DFT results

1. A15 Nb₃Sn (Pm3̄n, #223), Ti(Nb), substituted fraction x = 1/24: PBEsol (remark: doubtful: the cells may differ in a second way, such as a distortion that only some of them made, so their differences needn't come from the stated change) electronic density of states near the Fermi level (within about 0.4 eV) 1.170 states/eV per atom